First-principles data

We ran GGA-PBEsol on the neutral Ag vacancy (site 2 of 3) in Ag3Te (C2/m) (32-site supercell) and found that its D(E) averaged from about 0.4 eV below to about 0.4 eV above E_F is 0.226 states/eV per atom.
When Ni on the Pd site (14-fold site) in Pd5YMgP2 (P4/mmm) (1 out of 20) is calculated with MS-B86bl, the D(E) averaged from about 0.4 eV below to about 0.4 eV above E_F is 0.283 states/eV per atom.
When the neutral As vacancy in Cu2YAs2 (P-3m1) (30-site supercell) is calculated with HSE, the D(E) averaged from about 0.4 eV below to about 0.4 eV above E_F is 0.265 states/eV per atom.
We ran r²SCAN on Y on the Sr site in In4PdSr (P21/m) (1 out of 4) and found that its D(E) averaged from about 0.4 eV below to about 0.4 eV above E_F is 0.347 states/eV per atom.
We ran HISS on the neutral Ga vacancy (site 1 of 3) in Al3Ga4ZnSr2 (P-4m2) (30-site supercell) and found that its D(E) averaged from about 0.4 eV below to about 0.4 eV above E_F is 0.230 states/eV per atom.
When 1T-vanadium diselenide is calculated with HSE06+D3(BJ), the D(E) averaged from about 0.4 eV below to about 0.4 eV above E_F is 0.354 states/eV per atom, the electron spin polarization in an energy window around E_F is 77.97 % and the maximum local spin moment is 1.276 μB.
When Hg on the Zn site (6-fold site) in Zn2Ta (P63/mmc) (1 out of 24) is calculated with MVS, the D(E) averaged from about 0.4 eV below to about 0.4 eV above E_F is 0.505 states/eV per atom.
We ran GGA-PBEsol on Pb on the Co site in C15 Co2Ti (1 out of 16) and found that its D(E) averaged from about 0.4 eV below to about 0.4 eV above E_F is 1.401 states/eV per atom, its electron spin polarization in an energy window around E_F is -8.94 %, its M_tot per cell is 3.165 μB and its maximum local spin moment is 0.366 μB.
We ran HISS on In5NiY3 (P31m) and found that its D(E) averaged from about 0.4 eV below to about 0.4 eV above E_F is 0.267 states/eV per atom.
When a neutral La-on-Sr antisite defect in Cu9LaSr2 (C2/m) (36-site supercell) is calculated with r2SCAN+SOC, the D(E) averaged from about 0.4 eV below to about 0.4 eV above E_F is 0.518 states/eV per atom.
We ran r²SCAN on a neutral Pd vacancy in Pt4Pd4Bi (I4/mmm) (27-atom cell) and found that its D(E) averaged from about 0.4 eV below to about 0.4 eV above E_F is 0.924 states/eV per atom.
We ran GGA-PBEsol on Fe3TiTa2As3 (Amm2) and found that its D(E) averaged from about 0.4 eV below to about 0.4 eV above E_F is 0.844 states/eV per atom, its electron spin polarization in an energy window around E_F is 4.62 %, its maximum local spin moment is 0.291 μB and its excess enthalpy over a mechanical mixture of P-62m TiFeAs and P-62m TaFeAs is -8.018 meV per atom.
We ran rev-vdW-DF2 on Ge on the Al site (11-fold site) in δ-Al3Pd2 (P-3m1) (1 out of 27) and found that its D(E) averaged from about 0.4 eV below to about 0.4 eV above E_F is 0.238 states/eV per atom.
We ran r2SCAN+SOC on Zn on the Ag site in InAg2Sc (Fm-3m) (1 out of 16) and found that its D(E) averaged from about 0.4 eV below to about 0.4 eV above E_F is 0.346 states/eV per atom.
When Ti4LaBa3O12 (P4/mmm) is calculated with HSE12, the D(E) averaged from about 0.4 eV below to about 0.4 eV above E_F is 0.167 states/eV per atom.
We ran r²SCAN on Ag on the Au site in AuMg3 (P31m) (1 out of 18) and found that its D(E) averaged from about 0.4 eV below to about 0.4 eV above E_F is 0.271 states/eV per atom.
We ran HSE on Hf on the Zr site in Ta2ZrSiC4 (P3m1) (1 out of 4) and found that its D(E) averaged from about 0.4 eV below to about 0.4 eV above E_F is 0.349 states/eV per atom.
We ran r²SCAN on the (100) surface of IrIn3 (Pnma) (11.2 Å film) and found that its D(E) averaged from about 0.4 eV below to about 0.4 eV above E_F is 0.447 states/eV per atom.
When Ni substituting for Fe in Sc2Fe3Ir (R-3m) (1 in 12) is calculated with EV93, the D(E) averaged from about 0.4 eV below to about 0.4 eV above E_F is 0.786 states/eV per atom, the electron spin polarization in an energy window around E_F is -13.23 %, the M_tot per cell is 20.93 μB and the maximum local spin moment is 2.198 μB.
When Pt on the Pd site (next to 2 Cu, 2 In and 8 Pd) in InCuPd6 (P4/mmm) (1 out of 24) is calculated with HISS, the D(E) averaged from about 0.4 eV below to about 0.4 eV above E_F is 0.529 states/eV per atom.
We ran optB88-vdW on Hf substituting for La (16-fold site) in La3Ir7Pt2 (C2/m) (1 in 9) and found that its D(E) averaged from about 0.4 eV below to about 0.4 eV above E_F is 0.782 states/eV per atom.
When a neutral Al-on-La antisite defect (site 1 of 4) in Sn2AlLa9 (P4/mmm) (24-site supercell) is calculated with HSE, the D(E) averaged from about 0.4 eV below to about 0.4 eV above E_F is 0.910 states/eV per atom.
We ran r2SCAN+rVV10 on the neutral Ag vacancy (8-fold site) in AlGa4Ag3Ca2 (P-4m2) (30-site supercell) and found that its D(E) averaged from about 0.4 eV below to about 0.4 eV above E_F is 0.426 states/eV per atom.
We ran r²SCAN on Cd on the Al site in Al4MgCa (F-43m) (doped with 3.12% cadmium) and found that its D(E) averaged from about 0.4 eV below to about 0.4 eV above E_F is 0.465 states/eV per atom.